tetragonal Lu2CuAl (#123) by r²SCAN → bulk modulus 78 GPa
tetragonal Ir5Be3Si2 (#87) by r²SCAN → bulk modulus 294 GPa
hexagonal HfTa2AlB4 (#194) by r²SCAN → bulk modulus 229 GPa
triclinic LiCrF6 (#2) by r²SCAN+U+rVV10 → bulk modulus 17 GPa
MgScReN4 (Cmcm) by r²SCAN → bulk modulus 153 GPa
triclinic Zr32N43 (#2) by r²SCAN → bulk modulus 189 GPa
cubic FeNiP6 (#201) by r²SCAN → bulk modulus 151 GPa
Ti4Nb4Re4Hg3 (I4/mmm) by r²SCAN → bulk modulus 160 GPa
monoclinic CsCa2PdSbO6 (#15) by r²SCAN+rVV10 → bulk modulus 82 GPa
rhombohedral HfTi2Mo3C6 (#160) by r²SCAN → bulk modulus 308 GPa
BaAc2Al2TiO9 (Cmmm) by r²SCAN → bulk modulus 192 GPa
orthorhombic Cs2AuF (#62) by r²SCAN+rVV10 → bulk modulus 15 GPa
tetragonal NaCu9 (#129) by r²SCAN → bulk modulus 51 GPa
cubic MgPdTe (#216) by r²SCAN+rVV10 → bulk modulus 87 GPa
Hf6Ta3Sn4C6 (P-3m1) by GGA-PBEsol → bulk modulus 159 GPa
double perovskite barium yttrium niobate by GGA-PBEsol → bulk modulus 148 GPa
Th3CN2 (P-3m1) by r²SCAN → bulk modulus 172 GPa
Al2C (R-3m) by r²SCAN → bulk modulus 130 GPa
cubic Ni4ZnGa3 (#229) by r²SCAN → bulk modulus 176 GPa
Rb4Co2W2N7 (P-1) by r²SCAN → bulk modulus 41 GPa
tetragonal Co8Ir (#139) by r²SCAN → bulk modulus 213 GPa
cubic NiPtBe2 (#225) by r²SCAN → bulk modulus 213 GPa
Sc3Ge2Te (Pmmn) by r²SCAN+rVV10 → bulk modulus 75 GPa
trigonal La2Al3Si3 (#156) by r²SCAN → bulk modulus 79 GPa